actinium iridium boride AcIr3B2 in P6/mmm, no. 191 by r²SCAN → formation energy -0.6 eV per atom
intermetallic Cs3YBi2 in Ibam, no. 72 by r2SCAN+rVV10 → formation energy -0.7 eV per atom
intermetallic Ir5Ga4Sn in P4/mmm, no. 123 by r²SCAN → formation energy -0.3 eV per atom
intermetallic ErCuHg2 in F-43m, no. 216 by GGA-PBEsol → formation energy -0.3 eV per atom
sodium calcium arsenide NaCaAs in P4/nmm, no. 129 by r2SCAN+rVV10 → formation energy -0.9 eV per atom
RbKWO4 in C2/m by r²SCAN → formation energy -2.4 eV per atom
intermetallic W2Os2Pt in Cmcm, no. 63 by GGA-PBEsol → formation energy -0.1 eV per atom
NaSi2N3 in Cmc21, no. 36 by r²SCAN → formation energy -1.2 eV per atom
terbium beryllium silicide TbBe2Si2 in I4/mmm, no. 139 by r²SCAN → formation energy -0.4 eV per atom
lanthanum rhodium germanide LaRh6Ge4 in P-6m2, no. 187 by r²SCAN → formation energy -0.8 eV per atom
calcium cerium bismuth oxide CaCeBi2O6 in C2/m, no. 12 by r²SCAN → formation energy -2.3 eV per atom
ThIrGe3 in I4mm by r2SCAN+rVV10 → formation energy -0.7 eV per atom